DFT results

Crystal & Case & Theory & Remark & Result \\
\hline
amorphous InGaZnO4 (cooled at 270 K/ps) & In atom (with a share of the trapped electrons; neighbours O at 2.10, 2.13, 2.31 and 2.34 Å; nearest metal Zn at 2.85 Å; 2.83 Å from the defect) at interstitial H (charge -1; as a hydroxyl; nearest metals Zn at 2.5 Å, Ga at 2.6 Å, Zn at 2.6 Å, Ga at 2.8 Å and In at 2.8 Å) & r2SCAN meta-GGA & such values missed their lab check, which had only other elements; a learned potential made the glass; it may ionize in a larger cell; metals trap two of the electrons, and in HSE06 such forms are almost never as stable as charge +1 & quadrupole coupling C_Q of ¹¹⁵In -250 MHz; field-gradient asymmetry η 0.38 \\
amorphous mixed oxide of indium, gallium and zinc in the atomic proportions 2:1:2 & In atom (bonded to 6 O; 2.77 Å from the defect) at interstitial H (charge +1; as a hydroxyl; nearest metals In at 2.6 Å, Zn at 2.7 Å, In at 2.7 Å, In at 2.7 Å and In at 2.8 Å) & HSE06 on r²SCAN geometries & such values missed their lab check, which had only other elements; a learned potential made the glass & quadrupole coupling C_Q of ¹¹⁵In 199 MHz \\
In-Ga-O in the amorphous phase (In:Ga at. ratio 1:5) & In atom (bonded to 5 O; to 6 O without the defect; 2.55 Å from the defect) at an O vacancy holding two H (charge +2; as one H on metal and a hydroxyl; the missing O was bonded to 1 In and 3 Ga; nearest metals Ga at 1.9 Å, Ga at 2.2 Å, Ga at 2.3 Å, In at 2.5 Å and Ga at 3.6 Å) & LAK on r²SCAN geometries & such values missed their lab check, which had only other elements; a learned potential made the glass & quadrupole coupling C_Q of ¹¹⁵In -147 MHz \\
amorphous mixed oxide of indium, gallium and zinc in the atomic proportions 3:1:2 & In atom (bonded to 5 O; 2.96 Å from the defect) at interstitial H (charge +1; as a hydroxyl; nearest metals Zn at 2.3 Å, Zn at 2.3 Å, In at 2.6 Å, In at 2.9 Å and In at 3.0 Å) & r2SCAN meta-GGA & such values missed their lab check, which had only other elements; a learned potential made the glass & quadrupole coupling C_Q of ¹¹⁵In -405 MHz; field-gradient asymmetry η 0.81 \\
amorphous In-Ga-Zn oxide (In:Ga:Zn = 3:1:1) & In atom (bonded to 6 O at 2.06 to 2.28 Å), defect-free, quenched sample 4 & r²SCAN with semicore states & such values missed their lab check, which had only other elements; a learned potential made the glass & quadrupole coupling C_Q of ¹¹⁵In 242 MHz \\
amorphous mixed oxide of indium, gallium and zinc in the atomic proportions 2:1:1 & In atom (bonded to 5 O; 3.69 Å from the defect) at an O vacancy (charge +2; the missing O was bonded to 3 In; nearest metals In at 2.2 Å, In at 2.5 Å, Ga at 2.7 Å, Zn at 2.7 Å and Zn at 2.8 Å) & HSE06 on r²SCAN geometries & such values missed their lab check, which had only other elements; a learned potential made the glass; includes a lasting rearrangement of the glass & quadrupole coupling C_Q of ¹¹⁵In -313 MHz \\
In-Ga-O in the amorphous phase (In:Ga at. ratio 1:1) & In atom (bonded to 5 O; to 6 O without the defect; 2.44 Å from the defect) at an O vacancy (charge +2; the missing O was bonded to 3 In; nearest metals In at 1.9 Å, In at 2.3 Å, In at 2.4 Å, In at 3.1 Å and Ga at 3.2 Å) & r2SCAN meta-GGA & such values missed their lab check, which had only other elements; a learned potential made the glass & quadrupole coupling C_Q of ¹¹⁵In -182 MHz; field-gradient asymmetry η 0.77 \\
In$_2$O$_3$ (amorphous) & In atom (bonded to 5 O at 2.07 to 2.26 Å), non-defective cell, melt-quench realization 1 & r²SCAN with semicore states & such values missed their lab check, which had only other elements; a learned potential made the glass & quadrupole coupling C_Q of ¹¹⁵In 194 MHz \\
amorphous mixed oxide of indium, gallium and zinc in the atomic proportions 10:1:1 & In atom (bonded to 6 O; 2.67 Å from the defect) at interstitial H (charge +1; as a hydroxyl; nearest metals In at 2.6 Å, In at 2.7 Å, In at 2.7 Å, Ga at 2.9 Å and In at 3.0 Å) & r2SCAN meta-GGA & such values missed their lab check, which had only other elements; a learned potential made the glass & quadrupole coupling C_Q of ¹¹⁵In 251 MHz; field-gradient asymmetry η 0.73 \\
amorphous mixed oxide of indium, gallium and zinc in the atomic proportions 4:2:3 & In atom (bonded to 4 O; to 5 O without the defect; 3.89 Å from the defect) at an O vacancy (charge +2; the missing O was bonded to 1 In, 1 Ga and 2 Zn; nearest metals Zn at 2.1 Å, In at 2.5 Å, Ga at 2.6 Å, Zn at 2.7 Å and Zn at 3.5 Å) & LAK on r²SCAN geometries & such values missed their lab check, which had only other elements; a learned potential made the glass; includes a lasting rearrangement of the glass & quadrupole coupling C_Q of ¹¹⁵In 258 MHz \\
amorphous mixed oxide of indium, gallium and zinc in the atomic proportions 5:1:3 & In atom (bonded to 5 O; to 6 O without the defect; 2.61 Å from the defect) at an O vacancy holding two H (charge 0; as two H on metals; the missing O was bonded to 3 In and 1 Zn; nearest metals In at 1.9 Å, In at 2.5 Å, In at 2.5 Å, Zn at 2.6 Å and In at 3.6 Å) & HSE06 on r²SCAN geometries & such values missed their lab check, which had only other elements; a learned potential made the glass & quadrupole coupling C_Q of ¹¹⁵In -289 MHz \\
amorphous mixed oxide of indium, gallium and zinc in the atomic proportions 2:2:1 & In atom (bonded to 6 O; 3.38 Å from the defect) at interstitial H (charge -1; as a hydroxyl; nearest metals Ga at 2.3 Å, In at 2.6 Å, In at 2.7 Å, Ga at 2.7 Å and In at 2.9 Å) & HSE06 on r²SCAN geometries & such values missed their lab check, which had only other elements; a learned potential made the glass; the structure isn't a minimum in HSE06; metals trap two of the electrons, and in HSE06 such forms are almost never as stable as charge +1 & quadrupole coupling C_Q of ¹¹⁵In 155 MHz \\
amorphous In-Ga-Zn oxide (In:Ga:Zn = 1:4:1) & In atom (bonded to 6 O at 2.08 to 2.25 Å), defect-free, quenched sample 2 & r2SCAN meta-GGA & such values missed their lab check, which had only other elements; a learned potential made the glass & quadrupole coupling C_Q of ¹¹⁵In 154 MHz; field-gradient asymmetry η 0.87 \\